Computed values

| formula | symmetry | case | method | remark | result |
|---|---|---|---|---|---|
| OH-terminated amorphous SiO2 (4.1 OH nm⁻²) | - | reaction [C5H15N2Si]* + Ru(tmm)(CO)3 → [C5H15N2Si]Ru(tmm)(CO)2* + CO (Ru(tmm)(CO)3 = tricarbonyl(trimethylenemethane)ruthenium) at a full inhibitor layer of tris(dimethylamino)(methyl)silane (bound by SiMe(NMe2)3 + H* → SiC5H15N2* + C2H7N; 1.4 per nm²), less one molecule per cell,, slab cell with a surface area of 1.45 nm² | ωB97M-V//r2SCAN+rVV10 | not checked against measurements; one patch of a glass that a learned potential made; the slab has a lower form | reaction energy with the products still adsorbed, referenced to the separated reactants 0.43 eV; net reaction energy with reactants and products at infinite separation 0.70 eV |
| amorphous indium gallium zinc oxide with an atomic ratio of In:Ga:Zn = 3:1:1 | - | Ga atom (neighbours O at 1.80, 1.85 and 1.85 Å; nearest metal In at 3.02 Å; 1.98 Å from the defect) at an O vacancy (charge +1; the missing O was bonded to 3 In and 1 Ga; nearest metals In at 1.9 Å, Ga at 2.0 Å, In at 2.7 Å, In at 2.7 Å and In at 3.6 Å) | LAK on r2SCAN geometries | a learned potential made the glass; this form is never the stable one in HSE06 | s-orbital spin population in the atom's PAW sphere 0.024 electrons; p spin population ρp inside the atom's PAW sphere 0.045 electrons; net spin of d character in the atom's projector augmented-wave sphere 0.014 electrons |
| NbN | P-6m2 | H migration by the interstitial mechanism, no tunneling, in the slowest direction, within the (001) plane | r2SCAN + harmonic transition-state theory | not checked against measurements | common logarithm of the diffusion constant in m² s⁻¹ at 100 °C -36.2; common logarithm of the diffusion constant in m² s⁻¹ at 400 °C -22.5; common logarithm of the diffusion constant in m² s⁻¹ at 800 °C -16.2; Arrhenius activation energy Ea of diffusion at 400 °C 2.27 eV; log₁₀[D₀/(m² s⁻¹)] at 400 °C -5.5 |
| Rh2 Si1 | Pnma | 0.2 at.% Rh-rich | PBEsol + dilute-defect thermodynamics | the same calculation in r2SCAN missed its lab check on diffusion in compounds | sum of effective vacancy formation and migration energies for Rh vacancy diffusion along b at 300 °C 3.07 eV; Q_eff ∥ b (300 °C, Si antisite-vacancy pair, formation + migration) 7.02 eV; Ea^eff (Rh_i, b axis, 300 °C), formation + migration 4.11 eV; Ea^eff (Si_i, b axis, 300 °C), formation + migration 5.39 eV |
| otherwise H-covered Si(001)-2×1 with unrebonded SB steps | - | reaction SiH2Cl* + H* → SiH2* + HCl(g) (elimination from an adsorbed fragment; the group's Cl leaves with the other site's H) at two neighbouring atoms of a step's edge (Si-SiH2Cl and Si-H), 4.73 nm² cell | r2SCAN+rVV10 | not checked against measurements; a lower path may exist | E_act 2.94 eV |
| gas-phase ion-pair formation e⁻ + RhCp(PMe3) → RhCp⁻ + PMe3⁺ + e⁻ | - | - | B2GP-PLYP-D3(BJ)//ωB97X-D3(BJ) | not checked against measurements; a ground state's spin is unsure | 0 K thermochemical threshold energy 9.20 eV |
| amorphous indium gallium zinc oxide with an atomic ratio of In:Ga:Zn = 2:1:2 | - | Zn atom (bonded to 4 O at 1.90 to 2.04 Å), quenched, defect-free, sample ID 3 | r2SCAN with semicore states | such values missed their lab check; a learned potential made the glass | C_Q(⁶⁷Zn) -18.3 MHz |
| amorphous SiO2 with one OH group per six Si atoms (Si36O75H6 model) | - | one triplet O2 molecule, lowest-energy site in one cell, centered 3 Å from the nearest atom of the pristine glass, shortest O–O contact 2.97 Å | r2SCAN+rVV10 | not checked against measurements; the glass is a bond-switching model; the search can miss sites where the gas takes an electron or reacts | solution energy E_sol (gas-phase reference, negative = bound) -0.32 eV; zero-point energy (ZPE) contribution to the energy of solution 0.02 eV |
| clean molybdenum (110) surface | - | pyrrole adsorbed, slab cell with a surface area of 1.12 nm² | transition-state theory on optB88-vdW//r2SCAN+rVV10 | not checked against measurements | Arrhenius activation energy of molecular desorption at 250 °C 2.11 eV; log10(k_des/s⁻¹) for molecular desorption at 150 °C -6.7; log10(k_des/s⁻¹) for molecular desorption at 250 °C -1.9; log10(k_des/s⁻¹) for molecular desorption at 350 °C 1.4; log10(k_des/s⁻¹) for molecular desorption at 450 °C 3.7 |
| monoclinic HfO2 | P21/c | interstitial Co, net spin 2 μB at charge +1 and 1 μB at charge 0, in a metastable form at charge +1 | HISS | the host also self-traps holes; such values missed their lab check | 0 K emission peak width (FWHM) for capture of a VBM hole by the 0 charge state 0.50 eV |
| first transition state in the aqueous cleavage of the Si-O bond of Si(OH)3-OSiH3 (a cluster model of SiO2) by HF with acetic acid | - | 3 further explicit waters, etchant at 1 mol/L, its parts already together, associative path; at this point: Si-F forms | B3LYP-D4/C-PCM | - | internuclear distance of the scissile Si–O bond to the leaving group 1.655 Å; imaginary frequency magnitude 162 cm^-1; length of the forming Si–F bond 2.237 Å; ∠(incoming group···central atom–leaving group) 178 degrees |
| an O vacancy with added 2 F near the interface of amorphous Al2O3 on amorphous InGaZn4O7 | - | 6.4 Å into the amorphous InGaZn4O7 from interface 1 | hybrid DFT (HSE06) | one site in one model | spin-only total magnetic moment of the supercell, charge state 0 0.00 μ_B |
| the Al-terminated θ-CuAl2(110) / 8.2 H atoms per nm² / Al2-terminated θ-CuAl2(110) junction | - | listed from the bottom up, close-packed rows parallel | DFT-PBEsol | the same calculation in r2SCAN missed its lab check; an idealized interface | work of separation at the weakest cut 1.87 J m-2 |
| amorphous indium gallium zinc oxide with an atomic ratio of In:Ga:Zn = 1:3:2 | - | O atom (bonded to 1 In and 2 Ga; 3.01 Å from the defect) at an O vacancy holding one H (charge +1; as H on metal; the missing O was bonded to 2 Ga and 1 Zn; nearest metals Ga at 1.7 Å, Zn at 1.9 Å, Ga at 2.1 Å, Ga at 2.9 Å and In at 3.5 Å) | HSE06 on r2SCAN geometries | such values missed their lab check; a learned potential made the glass | C_Q(¹⁷O) 5.27 MHz |
| isolated neutral Na–P atom pair | - | lowest potential curve found, separated-atom asymptote set to zero | scalar-relativistic r2SCAN | not checked against measurements | V(r = 1.4 Å) 10.26 eV; V(r = 1.5 Å) 7.605 eV; V(r = 1.6 Å) 5.490 eV; V(r = 1.8 Å) 2.258 eV; V(r = 2 Å) 0.494 eV; V(r = 2.2 Å) -0.663 eV |
| zinc-blende AlAs | F-43m | nickel at the aluminum position (Ni_Al), chemical potentials referenced to the elemental phases | hybrid DFT (HSE06) | a hybrid suits this metal reservoir poorly; not checked against measurements | defect formation energy with EF halfway between the VBM and CBM 1.62 eV; preferred defect charge q with the electron chemical potential at mid-gap -1 e; energy of formation for net charge 0 with the electron chemical potential at the VBM 2.13 eV; energy of formation for net charge -1 with the electron chemical potential at the VBM 2.67 eV; energy of formation for net charge -2 with the electron chemical potential at the VBM 4.63 eV |
| clean ruthenium (0001) surface | - | reaction [C5H6O2]H* + Hf(OtBu)4 → [C5H6O2]Hf(OtBu)3* + tBuOH (Hf(OtBu)4 = tetrakis(tert-butoxo)hafnium) at a full inhibitor layer of acetylacetone (enol) (bound by Hacac → C5H7O2* + ½ H2; 2.5 per nm²), less one molecule per cell,, slab cell with a surface area of 1.57 nm² | r2SCAN+rVV10 | not checked against measurements | reaction energy with the products still adsorbed, referenced to the separated reactants -0.68 eV |
| Al-doped polar orthorhombic Hf0.5Zr0.5O2 (Pca2₁) with Al on 6.25% of cation sites and charge-compensating vacancies on 1.56% of O sites | - | ε = +1% (biaxial), (111) film, Hf15Zr15Al2O63 SQS supercell, uniform P reversal, oxygen moving across the cation planes via a Pbcm structure | r2SCAN+rVV10 | - | transition-state volume per cation 33.00 Å3; calculated energy gap (at the transition state) 3.8 eV |
| reduced-density amorphous InGaZnO4 (ρ = 4.75 g cm⁻³) | - | In atom (bonded to 6 O at 2.02 to 2.57 Å), quenched, defect-free, sample ID 3 | r2SCAN with semicore states | such values missed their lab check, which had only other elements; a learned potential made the glass | ¹¹⁵In quadrupolar coupling constant C_Q -241 MHz |
| initially unpassivated gold (100) surface with bromine adsorbed to an areal density of 5.9 atoms/nm² | - | removal of one surface atom as AuBr3(g), A = 1.34 nm² per surface cell | rev-vdW-DF2//r2SCAN+rVV10 | not checked against measurements; an upper bound | E_rem, lowest value among the sites found, any ligands sourced from the surface 4.29 eV |
| BaHg2Tl2 | P42/mnm | r2SCAN structure | LAK + Boltzmann transport with a constant mean free path | the same calculation in r2SCAN missed its lab check; the mean Hall coefficient's sign depends on the scattering that is assumed | weak-field ordinary Hall coefficient at 295 K with the magnetic field along the a axis -1.79 ×10⁻¹⁰ m³/C; 295 K low-field ordinary Hall coefficient (B along c, electrons negative, holes positive) 7.88 ×10⁻¹⁰ m³/C; ordinary Hall coefficient R0 in the weak-field limit at 295 K, averaged over directions (negative for electron-like carriers) 1.44 ×10⁻¹⁰ m³/C |
| the gas-phase reaction Co(EtCp)2 → Co(EtCp) + EtCp | - | - | PBE0-D3(BJ) | not checked against measurements; a ground state's spin is unsure | BDE at 298 K 348.1 kJ/mol; ΔS_rxn at 298 K and 1 bar 223 J/(mol K) |
| gaseous AlF3(C2H4) | - | name: (ethylene)trifluoroaluminium | binary-encounter-Bethe (BEB) theory on Hartree-Fock orbitals with an ωB97M-V threshold | not checked against measurements | electron-impact total ionization cross section (TICS) at 15 eV 0.206 Å²; electron-impact total ionization cross section (TICS) at 20 eV 1.36 Å²; electron-impact total ionization cross section (TICS) at 30 eV 4.40 Å²; electron-impact total ionization cross section (TICS) at 50 eV 7.58 Å²; electron-impact total ionization cross section (TICS) at 70 eV 8.77 Å²; electron-impact total ionization cross section (TICS) at 100 eV 9.17 Å² |
| W in place of one Ti atom 4.2 Å below the TiN(100) surface | - | - | BEEF-vdW on rescaled rev-vdW-DF2 geometries | the same calculation in rev-vdW-DF2 missed its lab check on pure metals | formation energy of substitutional W on the Ti site (referenced to the elemental solids) 3.56 eV |
| formation of CH3COOH and GeHF(OH)(SiH3) from CH3C(O)OOH and GeH2F(SiH3) in aqueous solution | - | undissociated solutes at 1 mol L⁻¹ in pure water, no explicit solvent molecules | DLPNO-CCSD(T)/CBS//B3LYP-D4 plus ωB97M-V/SMD solvation | checked against only a few measurements | Gibbs free energy change for the reaction at 25 °C -388.6 kJ/mol |
| metathesis reaction WF6 + SiH2Cl2 → WHF5 + SiHCl2F in the gas phase | - | - | CCSD(T)//ωB97X-D3(BJ) | not checked against measurements | ΔrH(298 K) 21.4 kJ/mol |
| polar orthorhombic (space group No. 29) Hf0.5Zr0.5O2 with Ge on 3.12% of cation sites and uncompensated V_O on 3.12% of the O sublattice | - | no applied stress, one quasirandom Zr16Hf15GeO62 supercell, single-domain homogeneous reversal, Pbcm-mediated, O crossing from one side of the cation planes to the other | DFT (r2SCAN) | the same calculation in r2SCAN+rVV10 missed its lab check; real films switch at far lower fields | intrinsic coercive field for forward switching, from the steepest slope of the energy path 14.3 MV/cm; intrinsic Ec from the steepest slope of the path (backward) 14.5 MV/cm |
| isolated neutral Pd–Os atom pair | - | lowest state identified, spin-unrestricted SCF | scalar-relativistic Hartree-Fock | unlike r2SCAN's | net number of unpaired electrons at 0.7 Å 4; net number of unpaired electrons at 0.8 Å 4; net number of unpaired electrons at 0.9 Å 4; net number of unpaired electrons at 1 Å 4; net number of unpaired electrons at 1.3 Å 2 |
| amorphous indium gallium zinc oxide with an atomic ratio of In:Ga:Zn = 5:1:3 | - | O atom (bonded to 2 In and 2 Zn; 3.87 Å from the defect) at interstitial H (charge -1; as H on metal; nearest metals In at 1.9 Å, In at 1.9 Å, In at 2.5 Å, In at 2.8 Å and Zn at 3.3 Å) | LAK on r2SCAN geometries | such values missed their lab check; a learned potential made the glass; usually not the lowest form at this charge | C_Q(¹⁷O) 1.94 MHz |
| In1 P1 | F-43m | under [211] uniaxial tensile stress | DFT-PBEsol | - | true tensile stress σ at ε = 1% 0.88 GPa; true tensile stress σ at ε = 2.5% 2.18 GPa; true tensile stress σ at ε = 5% 4.33 GPa; true tensile stress σ at ε = 7.5% 6.36 GPa; true tensile stress σ at ε = 10% 8.24 GPa; true tensile stress σ at ε = 12.5% 9.88 GPa |
| aqueous-phase Si–N bond cleavage by H2O, aided by ethylenediamine, in the SiN_x model cluster Si(NH2)3-NH2 | - | 3 extra explicit H2O, [etchant] = 1 M, associative pathway | ωB97M-V/SMD//B3LYP-D4 | this method missed its lab check | electronic energy change from the isolated reactants to the product complex -92.0 kJ/mol |
| Sb substituting for Si at the tetragonal WSi2(110)/Ta-terminated WC-type TaN(0001) coincidence interface | - | 0.71 nm² of interface per solute atom, surface cell ratio 4:9, relative rotation 0.2°, residual TaN strain 3.1% / 2.3% | RPBE | not checked against measurements; an idealized interface, with no sites tried inside the TaN | segregation energy at the most stable site, relative to a substitutional site in bulk WSi2 (negative = favorable segregation) -0.60 eV |